Computed values

Sr<sub>2</sub>BiTaO<sub>6</sub> in R-3 by DFT-PBEsol (remark: without LO-TO splitting) => highest Γ-point phonon frequency 756 cm⁻¹
IrCo<sub>2</sub>Ni in P4/mmm by DFT-PBEsol => density of states N(E) averaged over approximately E<sub>F</sub> ± 0.2 eV 1.488 states/eV per atom, average band velocity magnitude at E<sub>F</sub> 2.586 10⁵ m/s, spin polarization near E<sub>F</sub> -36.95 %, highest spin moment of any atom 1.671 μB
NiAl<sub>2</sub> in Fm-3m, on the lattice of RhAl2 by DFT-PBEsol => density of states N(E) averaged over approximately E<sub>F</sub> ± 0.2 eV 0.464 states/eV per atom, average band velocity magnitude at E<sub>F</sub> 8.654 10⁵ m/s, highest spin moment of any atom 0.000 μB
Mg<sub>2</sub>GeSiO<sub>6</sub> in Cc, +1.2% biaxial strain in the (010) plane by SevenNet-0 (machine-learned potential) => energy relative to the unstrained structure 1.983 meV/atom, average in-plane stress (σ<sub>xx</sub> + σ<sub>yy</sub>)/2 (tensile > 0) 2.393 GPa
protactinium mononitride in Fm-3m by DFT-PBEsol => computed E<sub>g</sub> 0.00 eV
In<sub>2</sub>Ga<sub>3</sub>PSb<sub>4</sub> in R3m, -2% biaxial strain in the (10-10) plane by WC => computed E<sub>g</sub> 0.00 eV
MgCdZn2O4 in Amm2, -1.6% uniaxial strain along [010] by PET-OMat-S (machine-learned potential) => V/N 13.9 Å3/atom
La<sub>2</sub>ScAlO<sub>6</sub> in P4/mmm, at 1.5 GPa by DFT-PBE => ΔV/V -0.858 %
ScGe<sub>2</sub>SbTe<sub>5</sub> in P3m1, -0.75% biaxial strain in the (0001) plane by rev-vdW-DF2 => hole eff. mass (directional harmonic avg.) 0.136 m0, energy relative to the unstrained structure 0.901 meV/atom, average in-plane stress (σ<sub>xx</sub> + σ<sub>yy</sub>)/2 (tensile > 0) -0.634 GPa
NbN in P63mc by DFT-PBEsol => formation enthalpy -1.13 eV/atom [experimental value: NbN (phase not stated): formation enthalpy -56.2 kcal/mol, or -1.22 eV/atom (298 K)]
Fe4AsP in P4mm by SevenNet-0 (machine-learned potential) => formation enthalpy -0.32 eV/atom
PbCuTe<sub>2</sub> in P4/mmm by DFT (LDA) (remark: without LO-TO splitting) => highest Γ-point phonon frequency 166 cm⁻¹